Simulation summary

Q: What does a test of r²SCAN+U's magnetic order (no splitting calculated) give for rutile CrO2 (P42/mnm)?
A: The HSE06 mean altermagnetic band splitting is 0.000 eV.

Task: estimate the a test of r²SCAN's magnetic order (no splitting calculated) result for BaCrS2 (P4/nmm).
Answer: HSE06 mean altermagnetic band splitting 0.000 eV

Q: What does HSE06 give for Ti2IrO6 (titanium iridium oxide) (P2_1/c, no. 14)?
A: The HSE06 mean altermagnetic band splitting is 0.141 eV.

Task: estimate the a test of r²SCAN+U's magnetic order (no splitting calculated) result for MgV4O5 (magnesium vanadium oxide) (C2/m, no. 12) (remark: not an altermagnet).
Answer: HSE06 mean altermagnetic band splitting 0.000 eV

Task: estimate the HSE06 result for Ti2O3 (titanium oxide) (Cc, no. 9).
Answer: HSE06 mean altermagnetic band splitting 0.015 eV

Task: estimate the a study of an altermagnet's splitting in HSE06 (with r²SCAN's k-mesh correction) result for NaMn3CrSe5 (sodium manganese chromium selenide) (Ama2, no. 40) (remark: from a coarse k-mesh).
Answer: HSE06 mean altermagnetic band splitting 0.088 eV

Task: estimate the HSE06 result for Mn2MoO5 (I41/amd).
Answer: HSE06 mean altermagnetic band splitting 0.045 eV

Q: What does HSE06 give for Cu2CrO5 (copper chromium oxide) (C2/c, no. 15)?
A: The HSE06 mean altermagnetic band splitting is 0.062 eV.

Task: estimate the HSE06 result for Ni2V2O7 (nickel vanadium oxide) (Fdd2, no. 43).
Answer: HSE06 mean altermagnetic band splitting 0.048 eV

Q: What does a study of an altermagnet's splitting in HSE06 (with r²SCAN+rVV10's k-mesh correction) give for Mn3Te2Cl4 (Pnnm, no. 58) (remark: from a coarse k-mesh)?
A: The HSE06 mean altermagnetic band splitting is 0.114 eV.

Task: estimate the HSE06 result for ordered Cs0.5Rb0.5Cu2F6 (C2, no. 5).
Answer: HSE06 mean altermagnetic band splitting 0.074 eV

Task: estimate the a test of r²SCAN+U's magnetic order (no splitting calculated) result for Cu2SiO4 (I4_1/amd, no. 141) (remark: not an altermagnet).
Answer: HSE06 mean altermagnetic band splitting 0.000 eV

Q: What does HSE06 give for Ni2SnO4 (nickel tin oxide) (Cmmm, no. 65)?
A: The HSE06 mean altermagnetic band splitting is 0.070 eV.

Task: estimate the HSE06 result for LiNi2O(PO4) (I4_1md, no. 109).
Answer: HSE06 mean altermagnetic band splitting 0.097 eV

Task: estimate the a test of r²SCAN+U's magnetic order (no splitting calculated) result for CuMoO4 (C2/c) (remark: not an altermagnet).
Answer: HSE06 mean altermagnetic band splitting 0.000 eV

Task: estimate the a test of r²SCAN+U's magnetic order (no splitting calculated) result for NaLi2Ni(CO3)(PO4) (P2_1, no. 4) (remark: not an altermagnet).
Answer: HSE06 mean altermagnetic band splitting 0.000 eV

Task: estimate the a test of r²SCAN+U's magnetic order (no splitting calculated) result for MgTi14O25 (P1) (remark: not an altermagnet, but too close in energy to one to be ranked).
Answer: HSE06 mean altermagnetic band splitting 0.000 eV

Task: estimate the HSE06 result for KMnMoO4F (C2/c).
Answer: HSE06 mean altermagnetic band splitting 0.074 eV

Task: estimate the a test of r²SCAN+U+rVV10's magnetic order (no splitting calculated) result for CsMo2Br7 (cesium molybdenum bromide) (I4_1/amd, no. 141) (remark: not an altermagnet).
Answer: HSE06 mean altermagnetic band splitting 0.000 eV

Q: What does a test of r²SCAN+rVV10's magnetic order (no splitting calculated) give for Eu(SH)Br (P6_3mc, no. 186) (remark: not an altermagnet, but too close in energy to one to be ranked)?
A: The HSE06 mean altermagnetic band splitting is 0.000 eV.

Q: What does a test of r²SCAN+U's magnetic order (no splitting calculated) give for Ce2Cl5F2 (Cmmm) (remark: not an altermagnet)?
A: The HSE06 mean altermagnetic band splitting is 0.000 eV.

Task: estimate the a test of r²SCAN's magnetic order (no splitting calculated) result for SrGeRuO5 (C2/c).
Answer: HSE06 mean altermagnetic band splitting 0.000 eV

Task: estimate the a test of r²SCAN's magnetic order (no splitting calculated) result for CaFe2O4-type BaGd2O4 (remark: not an altermagnet).
Answer: HSE06 mean altermagnetic band splitting 0.000 eV

Q: What does HSE06 give for YMn2Cm2O4NCl2 (P-4m2, no. 115)?
A: The HSE06 mean altermagnetic band splitting is 0.070 eV.

Task: estimate the HSE06 result for RuSbO4 (I4_1md, no. 109).
Answer: HSE06 mean altermagnetic band splitting 0.093 eV

Task: estimate the a test of r²SCAN+rVV10's magnetic order (no splitting calculated) result for Cs2CoBr4 (Pnma).
Answer: HSE06 mean altermagnetic band splitting 0.000 eV

Q: What does HSE06 give for alpha-MnTe (P6_3/mmc, no. 194)?
A: The HSE06 mean altermagnetic band splitting is 0.296 eV.

Task: estimate the a test of r²SCAN+rVV10's magnetic order (no splitting calculated) result for VTe (vanadium telluride) (P6_3/mmc, no. 194) (remark: not an altermagnet).
Answer: HSE06 mean altermagnetic band splitting 0.000 eV

Task: estimate the a test of r²SCAN+U's magnetic order (no splitting calculated) result for ZrV2O6 (zirconium vanadium oxide) (Cm, no. 8) (remark: not an altermagnet).
Answer: HSE06 mean altermagnetic band splitting 0.000 eV

Q: What does HSE06 give for Ba2Mn2O5 (C2)?
A: The HSE06 mean altermagnetic band splitting is 0.038 eV.

Q: What does HSE06 give for BiNiO2F (Imma, no. 74)?
A: The HSE06 mean altermagnetic band splitting is 0.053 eV.

Task: estimate the HSE06 result for SrPrTc2O5N (I222, no. 23).
Answer: HSE06 mean altermagnetic band splitting 0.067 eV